Relaxed structures from a DFT study of the reaction O-AlMe(OiPr)* + N2O → O-Al(OMe)(OiPr)* + N2 (oxidant's insertion; following O-H* + AlMe2(OiPr) → O-AlMe(OiPr)* + CH4; the grafted Al is bonded to one O and one OH of the surface) on hydroxylated α-Al2O3(0001), with 15.3 bridging OH per nm²

They can include metastable forms, forms that only their symmetry keeps from distorting, and reference structures, such as a clean host or a free molecule. Many lattices were held, and may come from another functional. Learned potentials proposed many of the starting structures, and made any amorphous part.

A slab (50 Al, 4 C, 30 H, 2 N and 86 O atoms), relaxed in r2SCAN+rVV10 with the first 35 atoms held:
172
Lattice="12.5758 0 0 -6.2879 10.891 0 0 0 25" pbc="T T F"
Al 0.001 0 6
Al 8.085 1.556 6
Al 3.594 3.112 6
Al -0.897 4.668 6
Al 7.187 6.224 6
Al 2.696 7.78 6
Al -1.796 9.335 6
O 11.002 0.59 6.137
O 1.299 1.069 6.137
O 3.871 1.453 6.137
O 6.511 2.146 6.137
O 9.383 2.625 6.137
O -0.621 3.009 6.137
O 2.019 3.702 6.137
O 4.892 4.181 6.137
O 7.464 4.565 6.137
O -2.472 5.258 6.137
O 0.401 5.737 6.137
O 2.972 6.121 6.137
O 5.612 6.814 6.137
O -4.091 7.293 6.137
O -1.519 7.677 6.137
O 1.121 8.369 6.137
O 3.994 8.848 6.137
O 6.565 9.233 6.137
O -3.37 9.925 6.137
O -0.498 10.404 6.137
O 2.074 10.788 6.137
Al 5.39 1.038 7.002
Al 0.899 2.594 7.002
Al 8.984 4.149 7.002
Al 4.492 5.705 7.002
Al 0.001 7.261 7.002
Al -4.49 8.817 7.002
Al 3.594 10.373 7.002
Al 2.695 0.517 7.277
Al 10.78 2.075 7.278
Al 6.291 3.631 7.279
Al 1.795 5.187 7.276
Al -2.694 6.743 7.278
Al 5.392 8.298 7.28
Al 0.899 9.856 7.279
O 4.278 0.069 8.28
O 6.79 0.562 8.279
O 9.6 0.932 8.278
O -0.215 1.617 8.278
O 2.298 2.11 8.269
O 5.11 2.489 8.278
O 7.87 3.179 8.281
O 10.381 3.669 8.274
O 0.613 4.041 8.273
O 3.376 4.735 8.282
O 5.887 5.227 8.278
O 8.7 5.599 8.277
O -1.116 6.294 8.271
O 1.4 6.788 8.274
O 4.205 7.154 8.282
O 6.971 7.844 8.28
O -3.093 8.339 8.276
O -0.281 8.714 8.28
O 2.478 9.404 8.284
O 4.991 9.892 8.278
O -4.772 10.264 8.275
Al 3.597 3.101 9.143
Al -0.904 4.669 9.149
Al 8.09 1.559 9.153
Al 7.19 6.221 9.152
Al 2.692 7.784 9.15
Al -1.799 9.338 9.152
Al -6.282 10.882 9.15
Al 5.393 1.038 9.612
Al 0.888 2.575 9.595
Al 8.986 4.154 9.615
Al 4.491 5.708 9.604
Al -0.014 7.275 9.6
Al -4.485 8.813 9.611
Al 3.596 10.378 9.609
O 2.206 3.571 10.435
O 0.213 5.639 10.419
O 8.367 0.128 10.462
O 11.191 0.477 10.468
O 1.121 0.955 10.455
O 3.874 1.68 10.462
O 6.696 2.038 10.47
O 9.202 2.522 10.467
O -0.612 3.23 10.458
O 4.696 4.081 10.469
O 7.459 4.79 10.462
O -2.278 5.143 10.461
O 2.953 6.348 10.468
O 5.794 6.704 10.462
O 8.301 7.183 10.468
O -1.525 7.906 10.457
O 1.305 8.253 10.483
O 3.811 8.739 10.463
O 6.569 9.454 10.459
O -3.18 9.813 10.464
O -0.675 10.299 10.465
Al 1.76 5.145 11.264
Al 2.708 0.514 11.393
Al 10.789 2.076 11.397
Al 6.287 3.634 11.394
Al -2.688 6.727 11.403
Al 5.402 8.301 11.385
Al 0.912 9.868 11.385
Al -0.009 0.02 11.714
Al 8.072 1.588 11.723
Al 3.567 3.143 11.713
Al -0.876 4.666 11.733
Al 7.16 6.245 11.718
Al 2.7 7.806 11.725
Al -1.802 9.339 11.716
O -1.314 6.21 12.534
O 6.945 0.451 12.607
O 9.609 1.108 12.579
O -0.395 1.549 12.608
O 2.442 2.018 12.589
H 0.355 2.172 12.611
O 5.095 2.684 12.576
O 7.657 3.105 12.627
O -2.02 3.545 12.609
O 0.663 4.348 12.605
O 3.118 4.723 12.568
O 6.022 5.12 12.598
H 3.875 5.341 12.608
O 8.682 5.764 12.58
O 4.224 7.312 12.558
O 6.765 7.769 12.623
O -2.945 8.225 12.605
H 7.522 8.382 12.645
O -0.245 8.876 12.575
O 2.288 9.331 12.616
O 5.149 9.781 12.602
H 3.04 9.95 12.649
O -4.76 10.445 12.57
O -2.207 10.865 12.621
H 4.831 0.594 12.652
H 8.402 3.732 12.657
O 1.56 6.728 12.733
H 0.686 7.187 12.703
H 7.336 0.176 13.442
H 6.389 4.85 13.444
H 5.538 9.487 13.431
H 9.755 1.416 13.476
H 2.76 1.768 13.461
H 5.266 2.913 13.49
H -1.657 3.318 13.471
H 8.819 6.032 13.49
H -1.106 6.237 13.496
H 4.373 7.527 13.48
H -2.595 8.004 13.472
H -0.131 9.194 13.473
H -4.619 10.72 13.478
Al 1.359 5.269 13.943
O -0.085 5.925 14.783
H 2.928 3.652 15.139
O 1.073 1.238 15.328
H -0.933 8.451 15.313
N 0.069 1.856 15.397
C 2.579 4.667 15.37
H 3.487 5.283 15.414
H 0.846 8.335 15.366
N -0.891 2.441 15.474
C -0.079 8.068 15.889
C -0.191 6.552 16.037
H -2.345 6.485 16.05
H 2.161 4.644 16.382
C -1.51 6.158 16.683
H 0.632 6.216 16.69
H -1.574 5.073 16.79
H -0.086 8.568 16.862
H -1.631 6.618 17.669

A slab (50 Al, 4 C, 30 H, 2 N and 86 O atoms), relaxed in r2SCAN+rVV10 with the first 35 atoms held:
172
Lattice="12.5758 0 0 -6.2879 10.891 0 0 0 25" pbc="T T F"
Al 0.001 0 6
Al 8.085 1.556 6
Al 3.594 3.112 6
Al -0.897 4.668 6
Al 7.187 6.224 6
Al 2.696 7.78 6
Al -1.796 9.335 6
O 11.002 0.59 6.137
O 1.299 1.069 6.137
O 3.871 1.453 6.137
O 6.511 2.146 6.137
O 9.383 2.625 6.137
O -0.621 3.009 6.137
O 2.019 3.702 6.137
O 4.892 4.181 6.137
O 7.464 4.565 6.137
O -2.472 5.258 6.137
O 0.401 5.737 6.137
O 2.972 6.121 6.137
O 5.612 6.814 6.137
O -4.091 7.293 6.137
O -1.519 7.677 6.137
O 1.121 8.369 6.137
O 3.994 8.848 6.137
O 6.565 9.233 6.137
O -3.37 9.925 6.137
O -0.498 10.404 6.137
O 2.074 10.788 6.137
Al 5.39 1.038 7.002
Al 0.899 2.594 7.002
Al 8.984 4.149 7.002
Al 4.492 5.705 7.002
Al 0.001 7.261 7.002
Al -4.49 8.817 7.002
Al 3.594 10.373 7.002
Al 2.695 0.517 7.278
Al 10.779 2.075 7.279
Al 6.291 3.631 7.28
Al 1.795 5.187 7.275
Al -2.694 6.743 7.278
Al 5.392 8.298 7.28
Al 0.899 9.857 7.278
O 4.278 0.069 8.281
O 6.79 0.562 8.279
O 9.601 0.932 8.278
O -0.214 1.616 8.278
O 2.298 2.11 8.27
O 5.11 2.49 8.279
O 7.869 3.18 8.281
O 10.381 3.669 8.274
O 0.614 4.041 8.273
O 3.376 4.735 8.283
O 5.887 5.226 8.279
O 8.7 5.599 8.277
O -1.117 6.295 8.27
O 1.4 6.789 8.272
O 4.206 7.154 8.281
O 6.972 7.844 8.28
O -3.093 8.339 8.276
O -0.282 8.715 8.28
O 2.478 9.405 8.282
O 4.991 9.892 8.277
O -4.772 10.264 8.275
Al 3.598 3.101 9.143
Al -0.906 4.67 9.148
Al 2.692 7.785 9.147
Al 8.09 1.56 9.154
Al 7.191 6.222 9.153
Al -1.799 9.338 9.153
Al -6.282 10.881 9.151
Al 5.394 1.039 9.613
Al 0.887 2.574 9.595
Al 8.985 4.154 9.615
Al 4.493 5.709 9.604
Al -0.015 7.278 9.598
Al -4.485 8.813 9.612
Al 3.597 10.378 9.609
O 2.208 3.57 10.436
O 0.21 5.642 10.411
O 8.366 0.129 10.46
O 11.193 0.477 10.465
O 1.122 0.956 10.458
O 3.874 1.681 10.464
O 6.695 2.04 10.471
O 9.202 2.523 10.467
O -0.614 3.23 10.455
O 4.691 4.086 10.477
O 7.458 4.79 10.462
O -2.277 5.142 10.462
O 2.954 6.345 10.466
O 5.795 6.704 10.463
O 8.303 7.183 10.469
O -1.524 7.906 10.458
O 1.306 8.255 10.478
O 3.812 8.737 10.46
O 6.57 9.455 10.459
O -3.178 9.813 10.465
O -0.675 10.299 10.466
Al 1.755 5.148 11.245
Al 2.709 0.514 11.39
Al 10.791 2.075 11.398
Al 6.287 3.634 11.397
Al -2.684 6.726 11.408
Al 5.404 8.299 11.387
Al 0.913 9.87 11.385
Al -0.01 0.02 11.717
Al 8.072 1.589 11.724
Al 3.563 3.145 11.717
Al -0.875 4.663 11.732
Al 7.163 6.245 11.719
Al 2.703 7.81 11.72
Al -1.8 9.338 11.719
O -1.309 6.206 12.538
O 6.942 0.453 12.604
O 9.609 1.104 12.573
O -0.405 1.541 12.612
O 2.447 2.015 12.603
O 5.091 2.69 12.58
O 7.658 3.105 12.627
O -2.013 3.542 12.614
O 0.674 4.344 12.585
O 3.1 4.727 12.594
O 6.026 5.121 12.601
H 3.857 5.347 12.628
O 8.686 5.763 12.58
O 4.221 7.308 12.559
O 6.765 7.768 12.622
O -2.939 8.224 12.61
H 7.521 8.382 12.645
O -0.242 8.874 12.577
O 2.289 9.333 12.611
O 5.146 9.777 12.596
H 3.039 9.954 12.646
O -4.758 10.44 12.565
O -2.207 10.867 12.622
H 4.833 0.594 12.652
H 0.342 2.165 12.651
H 8.403 3.732 12.659
O 1.557 6.734 12.713
H 0.683 7.192 12.692
H 7.324 0.183 13.444
H 6.403 4.848 13.442
H 5.515 9.495 13.438
H 9.777 1.389 13.473
H 2.812 1.747 13.451
H 5.248 2.936 13.493
H -1.63 3.308 13.466
H 8.828 6.021 13.491
H -1.081 6.218 13.499
H 4.361 7.528 13.481
H -2.581 7.996 13.472
H -0.119 9.18 13.478
H -4.596 10.689 13.476
Al 1.397 5.274 13.898
O -0.053 5.87 14.755
H 4.44 4.814 14.952
H 3.602 3.254 15.097
O 2.387 4.931 15.27
H -0.765 8.4 15.42
N -0.309 2.597 15.461
C 3.609 4.297 15.461
H 1.003 8.177 15.484
N 0.704 2.256 15.707
C -0.143 6.427 16.047
H -2.299 6.503 16.021
C 0.058 7.938 15.984
H 3.847 4.26 16.532
C -1.498 6.078 16.641
H -1.633 4.995 16.672
H 0.65 5.996 16.678
H 0.07 8.388 16.981
H -1.609 6.475 17.655

A slab (50 Al, 4 C, 30 H, 2 N and 86 O atoms), relaxed in r2SCAN+rVV10 with the first 35 atoms held:
172
Lattice="12.5758 0 0 -6.2879 10.891 0 0 0 25" pbc="T T F"
Al 0.001 0 6
Al 8.085 1.556 6
Al 3.594 3.112 6
Al -0.897 4.668 6
Al 7.187 6.224 6
Al 2.696 7.78 6
Al -1.796 9.335 6
O 11.002 0.59 6.137
O 1.299 1.069 6.137
O 3.871 1.453 6.137
O 6.511 2.146 6.137
O 9.383 2.625 6.137
O -0.621 3.009 6.137
O 2.019 3.702 6.137
O 4.892 4.181 6.137
O 7.464 4.565 6.137
O -2.472 5.258 6.137
O 0.401 5.737 6.137
O 2.972 6.121 6.137
O 5.612 6.814 6.137
O -4.091 7.293 6.137
O -1.519 7.677 6.137
O 1.121 8.369 6.137
O 3.994 8.848 6.137
O 6.565 9.233 6.137
O -3.37 9.925 6.137
O -0.498 10.404 6.137
O 2.074 10.788 6.137
Al 5.39 1.038 7.002
Al 0.899 2.594 7.002
Al 8.984 4.149 7.002
Al 4.492 5.705 7.002
Al 0.001 7.261 7.002
Al -4.49 8.817 7.002
Al 3.594 10.373 7.002
Al 2.696 0.518 7.277
Al 10.779 2.076 7.278
Al 6.29 3.631 7.279
Al 1.795 5.187 7.276
Al -2.694 6.742 7.278
Al 5.392 8.298 7.28
Al 0.898 9.856 7.278
O 4.279 0.069 8.28
O 6.79 0.561 8.279
O 9.601 0.932 8.278
O -0.214 1.617 8.278
O 2.298 2.111 8.271
O 5.11 2.489 8.278
O 7.87 3.179 8.28
O 10.381 3.669 8.274
O 0.614 4.041 8.273
O 3.375 4.735 8.284
O 5.887 5.227 8.278
O 8.7 5.599 8.277
O -1.116 6.294 8.271
O 1.4 6.788 8.274
O 4.205 7.154 8.282
O 6.971 7.845 8.279
O -3.094 8.339 8.275
O -0.281 8.715 8.279
O 2.478 9.405 8.283
O 4.991 9.893 8.278
O -4.772 10.265 8.274
Al 3.598 3.102 9.144
Al -0.904 4.669 9.15
Al 2.692 7.784 9.149
Al -6.282 10.882 9.149
Al 8.09 1.559 9.152
Al 7.19 6.222 9.152
Al -1.798 9.337 9.152
Al 5.394 1.038 9.612
Al 0.889 2.576 9.595
Al 8.984 4.155 9.613
Al 4.49 5.709 9.605
Al -0.013 7.275 9.601
Al -4.485 8.814 9.61
Al 3.597 10.378 9.608
O 2.205 3.571 10.44
O 0.214 5.639 10.418
O 8.368 0.129 10.461
O 11.192 0.477 10.467
O 1.121 0.956 10.456
O 3.875 1.681 10.464
O 6.695 2.038 10.471
O 9.201 2.523 10.465
O -0.611 3.23 10.458
O 4.694 4.082 10.47
O 7.457 4.79 10.461
O -2.279 5.14 10.461
O 2.952 6.348 10.47
O 5.794 6.704 10.463
O 8.299 7.184 10.466
O -1.525 7.908 10.454
O 1.306 8.254 10.482
O 3.813 8.739 10.461
O 6.57 9.456 10.457
O -3.178 9.814 10.462
O -0.673 10.297 10.467
Al 1.759 5.146 11.27
Al 2.71 0.514 11.39
Al 10.789 2.077 11.391
Al 6.286 3.634 11.394
Al -2.69 6.729 11.399
Al 5.404 8.302 11.385
Al 0.915 9.869 11.385
Al -0.006 0.02 11.715
Al 8.072 1.588 11.721
Al 3.565 3.147 11.718
Al -0.88 4.668 11.735
Al 7.159 6.245 11.72
Al 2.706 7.807 11.723
Al -1.801 9.337 11.717
O -1.33 6.207 12.526
O 6.944 0.45 12.605
H 4.834 0.595 12.649
O 9.61 1.107 12.576
O -0.395 1.551 12.608
O 2.443 2.016 12.594
H 0.359 2.17 12.608
O 5.093 2.686 12.58
O 7.658 3.104 12.626
O -2.015 3.538 12.615
O 0.659 4.359 12.613
O 3.116 4.726 12.575
O 6.024 5.118 12.601
H 3.873 5.343 12.611
O 8.681 5.762 12.576
O 4.227 7.314 12.559
O 6.766 7.771 12.621
O -2.946 8.227 12.603
H 7.527 8.379 12.642
O -0.243 8.867 12.581
O 2.29 9.333 12.61
O 5.152 9.782 12.603
H 3.04 9.954 12.648
O -4.756 10.443 12.565
O -2.203 10.866 12.619
H 8.401 3.734 12.656
O 1.556 6.741 12.731
H 0.7 7.235 12.708
H 7.334 0.177 13.44
H -1.607 3.271 13.446
H 6.405 4.846 13.441
H 5.545 9.487 13.43
H 9.754 1.422 13.471
H 2.783 1.751 13.453
H 5.26 2.929 13.491
H 8.837 6.017 13.487
H -1.06 6.305 13.47
H 4.371 7.536 13.479
H -2.602 7.997 13.469
H -0.128 9.172 13.484
H -4.596 10.694 13.476
Al 1.331 5.312 13.949
O -0.059 6.123 14.751
H 2.778 3.626 15.243
H -2.388 4.987 15.187
N 1.006 1.17 15.349
N 0.113 1.857 15.37
O -0.822 2.577 15.411
C 2.505 4.678 15.397
H 3.456 5.228 15.377
H -2.553 6.725 15.541
C -2.13 5.777 15.899
C -0.616 5.908 16.026
H 2.106 4.77 16.412
H -0.231 4.966 16.449
H -0.607 7.992 16.57
H -2.597 5.547 16.861
C -0.227 7.043 16.962
H 0.861 7.115 17.033
H -0.635 6.895 17.967

A slab (50 Al, 4 C, 30 H, 2 N and 86 O atoms), relaxed in r2SCAN+rVV10 with the first 35 atoms held:
172
Lattice="12.5758 0 0 -6.2879 10.891 0 0 0 25" pbc="T T F"
Al 0.001 0 6
Al 8.085 1.556 6
Al 3.594 3.112 6
Al -0.897 4.668 6
Al 7.187 6.224 6
Al 2.696 7.78 6
Al -1.796 9.335 6
O 11.002 0.59 6.137
O 1.299 1.069 6.137
O 3.871 1.453 6.137
O 6.511 2.146 6.137
O 9.383 2.625 6.137
O -0.621 3.009 6.137
O 2.019 3.702 6.137
O 4.892 4.181 6.137
O 7.464 4.565 6.137
O -2.472 5.258 6.137
O 0.401 5.737 6.137
O 2.972 6.121 6.137
O 5.612 6.814 6.137
O -4.091 7.293 6.137
O -1.519 7.677 6.137
O 1.121 8.369 6.137
O 3.994 8.848 6.137
O 6.565 9.233 6.137
O -3.37 9.925 6.137
O -0.498 10.404 6.137
O 2.074 10.788 6.137
Al 5.39 1.038 7.002
Al 0.899 2.594 7.002
Al 8.984 4.149 7.002
Al 4.492 5.705 7.002
Al 0.001 7.261 7.002
Al -4.49 8.817 7.002
Al 3.594 10.373 7.002
Al 2.696 0.517 7.277
Al 10.78 2.076 7.278
Al 6.291 3.631 7.279
Al 1.796 5.187 7.276
Al -2.694 6.743 7.278
Al 5.392 8.298 7.28
Al 0.899 9.856 7.279
O 4.279 0.069 8.28
O 6.79 0.562 8.279
O 9.601 0.932 8.278
O -0.214 1.617 8.278
O 2.298 2.11 8.27
O 5.11 2.489 8.278
O 7.87 3.18 8.28
O 10.381 3.669 8.273
O 0.614 4.041 8.272
O 3.376 4.735 8.283
O 5.887 5.227 8.278
O 8.7 5.599 8.277
O -1.116 6.294 8.271
O 1.4 6.789 8.274
O 4.205 7.154 8.282
O 6.971 7.844 8.279
O -3.093 8.339 8.275
O -0.281 8.715 8.28
O 2.478 9.404 8.284
O 4.991 9.892 8.278
O -4.772 10.264 8.275
Al 3.598 3.102 9.143
Al -0.904 4.669 9.148
Al 2.692 7.784 9.15
Al 8.09 1.559 9.152
Al 7.19 6.222 9.152
Al -1.798 9.337 9.152
Al -6.282 10.882 9.15
Al 5.394 1.038 9.612
Al 0.889 2.576 9.594
Al 8.985 4.155 9.614
Al 4.491 5.708 9.605
Al -0.013 7.275 9.601
Al -4.485 8.814 9.611
Al 3.597 10.378 9.61
O 2.207 3.57 10.436
O 0.214 5.639 10.416
O 8.367 0.129 10.462
O 11.192 0.478 10.468
O 1.121 0.956 10.456
O 3.875 1.68 10.463
O 6.696 2.039 10.471
O 9.201 2.523 10.466
O -0.613 3.23 10.456
O 4.696 4.082 10.47
O 7.459 4.791 10.462
O -2.279 5.142 10.459
O 2.953 6.348 10.468
O 5.794 6.704 10.463
O 8.301 7.183 10.466
O -1.525 7.907 10.456
O 1.304 8.253 10.485
O 3.811 8.739 10.463
O 6.569 9.456 10.459
O -3.179 9.814 10.462
O -0.674 10.299 10.466
Al 1.76 5.146 11.263
Al 2.708 0.514 11.391
Al 10.789 2.078 11.395
Al 6.287 3.634 11.394
Al -2.688 6.727 11.401
Al 5.403 8.302 11.386
Al 0.914 9.868 11.386
Al -0.008 0.022 11.716
Al 8.072 1.589 11.721
Al 3.567 3.143 11.714
Al -0.877 4.667 11.731
Al 7.16 6.246 11.719
Al 2.701 7.805 11.726
Al -1.802 9.338 11.716
O -1.317 6.211 12.526
O 6.947 0.451 12.608
H 4.832 0.596 12.649
O 9.609 1.108 12.577
O -0.397 1.551 12.611
O 2.446 2.016 12.594
H 0.353 2.175 12.61
O 5.095 2.685 12.578
O 7.658 3.105 12.627
O -2.015 3.544 12.612
O 0.665 4.347 12.6
O 3.117 4.722 12.571
O 6.023 5.12 12.6
H 3.873 5.34 12.612
O 8.682 5.765 12.581
O 4.225 7.313 12.559
O 6.765 7.771 12.622
O -2.947 8.226 12.601
H 7.523 8.383 12.644
O -0.247 8.875 12.584
O 2.288 9.332 12.614
O 5.15 9.783 12.604
H 3.041 9.949 12.65
O -4.758 10.445 12.568
O -2.205 10.866 12.619
H 8.402 3.734 12.657
O 1.561 6.728 12.733
H 0.692 7.195 12.714
H 7.346 0.178 13.439
H 6.397 4.849 13.443
H 5.537 9.495 13.435
H 9.759 1.421 13.471
H 2.786 1.748 13.453
H 5.262 2.922 13.491
H -1.622 3.306 13.459
H 8.825 6.037 13.489
H -1.1 6.247 13.488
H 4.372 7.532 13.48
H -2.602 8.001 13.469
H -0.137 9.216 13.475
H -4.607 10.704 13.479
Al 1.358 5.271 13.94
O -0.093 5.944 14.752
H 2.897 3.659 15.209
N 1.098 1.209 15.339
N 0.234 1.932 15.374
O -0.669 2.69 15.426
C 2.572 4.694 15.381
H 3.495 5.29 15.374
H -2.087 7.487 15.625
H 0.265 8.436 15.682
H -2.357 5.775 16.034
C -0.286 6.386 16.07
H 1.616 7.413 16.197
C -1.768 6.664 16.278
H 2.166 4.746 16.397
C 0.555 7.624 16.358
H 0.015 5.592 16.775
H -1.987 6.956 17.309
H 0.424 7.971 17.388

A slab (50 Al, 4 C, 30 H, 2 N and 86 O atoms), relaxed in r2SCAN+rVV10 with the first 35 atoms held:
172
Lattice="12.5758 0 0 -6.2879 10.891 0 0 0 25" pbc="T T F"
Al 0.001 0 6
Al 8.085 1.556 6
Al 3.594 3.112 6
Al -0.897 4.668 6
Al 7.187 6.224 6
Al 2.696 7.78 6
Al -1.796 9.335 6
O 11.002 0.59 6.137
O 1.299 1.069 6.137
O 3.871 1.453 6.137
O 6.511 2.146 6.137
O 9.383 2.625 6.137
O -0.621 3.009 6.137
O 2.019 3.702 6.137
O 4.892 4.181 6.137
O 7.464 4.565 6.137
O -2.472 5.258 6.137
O 0.401 5.737 6.137
O 2.972 6.121 6.137
O 5.612 6.814 6.137
O -4.091 7.293 6.137
O -1.519 7.677 6.137
O 1.121 8.369 6.137
O 3.994 8.848 6.137
O 6.565 9.233 6.137
O -3.37 9.925 6.137
O -0.498 10.404 6.137
O 2.074 10.788 6.137
Al 5.39 1.038 7.002
Al 0.899 2.594 7.002
Al 8.984 4.149 7.002
Al 4.492 5.705 7.002
Al 0.001 7.261 7.002
Al -4.49 8.817 7.002
Al 3.594 10.373 7.002
Al 2.696 0.518 7.277
Al 10.779 2.075 7.278
Al 6.291 3.631 7.279
Al 1.796 5.187 7.276
Al -2.694 6.743 7.278
Al 5.392 8.298 7.281
Al 0.899 9.856 7.279
O 4.279 0.068 8.28
O 6.79 0.562 8.279
O 9.601 0.932 8.278
O -0.215 1.617 8.278
O 2.298 2.11 8.269
O 5.11 2.489 8.278
O 7.869 3.18 8.28
O 10.381 3.669 8.273
O 0.614 4.041 8.272
O 3.376 4.735 8.283
O 5.887 5.227 8.278
O 8.699 5.6 8.277
O -1.116 6.294 8.27
O 1.4 6.789 8.274
O 4.205 7.154 8.282
O 6.971 7.844 8.28
O -3.093 8.339 8.275
O -0.281 8.714 8.28
O 2.478 9.404 8.284
O 4.991 9.892 8.278
O -4.772 10.264 8.275
Al 3.597 3.102 9.143
Al -0.904 4.67 9.148
Al 8.09 1.559 9.152
Al 7.19 6.222 9.152
Al 2.692 7.784 9.15
Al -1.799 9.337 9.152
Al -6.282 10.882 9.15
Al 5.394 1.038 9.612
Al 0.888 2.575 9.594
Al 8.985 4.155 9.613
Al 4.49 5.708 9.605
Al -0.013 7.275 9.601
Al -4.486 8.814 9.611
Al 3.597 10.378 9.61
O 2.206 3.57 10.436
O 0.215 5.639 10.417
O 8.367 0.129 10.462
O 11.191 0.477 10.468
O 1.121 0.956 10.455
O 3.875 1.68 10.463
O 6.696 2.038 10.471
O 9.202 2.523 10.466
O -0.613 3.231 10.456
O 4.696 4.081 10.469
O 7.458 4.79 10.462
O -2.279 5.143 10.458
O 2.952 6.348 10.47
O 5.794 6.704 10.462
O 8.3 7.184 10.468
O -1.525 7.907 10.455
O 1.305 8.253 10.484
O 3.811 8.739 10.464
O 6.568 9.455 10.459
O -3.179 9.813 10.463
O -0.674 10.299 10.466
Al 1.761 5.144 11.266
Al 2.708 0.513 11.392
Al 10.79 2.078 11.396
Al 6.287 3.634 11.394
Al -2.688 6.728 11.402
Al 5.402 8.301 11.386
Al 0.914 9.869 11.385
Al -0.008 0.021 11.716
Al 8.073 1.589 11.722
Al 3.567 3.143 11.714
Al -0.877 4.667 11.73
Al 7.159 6.245 11.718
Al 2.7 7.806 11.726
Al -1.801 9.338 11.716
O -1.315 6.213 12.526
O 6.945 0.452 12.608
O 9.61 1.11 12.578
O -0.396 1.552 12.608
O 2.444 2.016 12.593
H 0.354 2.175 12.61
O 5.095 2.685 12.577
O 7.658 3.105 12.627
O -2.017 3.546 12.611
O 0.662 4.35 12.604
O 3.117 4.721 12.567
O 6.022 5.12 12.599
H 3.873 5.34 12.609
O 8.683 5.764 12.579
O 4.224 7.313 12.559
O 6.764 7.771 12.622
O -2.944 8.226 12.606
H 7.522 8.383 12.644
O -0.244 8.876 12.579
O 2.288 9.332 12.615
O 5.15 9.783 12.606
O -4.759 10.444 12.567
O -2.206 10.865 12.622
H 4.831 0.594 12.652
H 8.401 3.735 12.657
O 1.555 6.732 12.737
H 0.684 7.197 12.704
H 3.042 9.948 12.653
H 7.34 0.179 13.441
H 6.391 4.85 13.444
H 5.543 9.488 13.433
H 9.759 1.423 13.473
H 2.78 1.752 13.455
H 5.264 2.919 13.491
H -1.633 3.312 13.463
H 8.823 6.029 13.49
H -1.112 6.233 13.491
H 4.375 7.526 13.48
H -2.593 8.002 13.471
H -0.126 9.204 13.473
H -4.608 10.707 13.477
Al 1.341 5.278 13.947
O -0.119 5.916 14.768
H 2.938 3.699 15.168
N 1.043 1.174 15.328
N 0.133 1.838 15.371
O -0.82 2.532 15.435
C 2.58 4.717 15.373
H 3.482 5.345 15.375
H -0.826 8.482 15.393
H 0.93 8.21 15.538
H -2.438 6.652 15.874
C -0.292 6.488 16.04
C -0.044 7.994 15.991
H 2.184 4.724 16.394
H -1.877 5.102 16.533
C -1.699 6.181 16.536
H 0.43 6.045 16.746
H -0.07 8.436 16.992
H -1.863 6.562 17.548
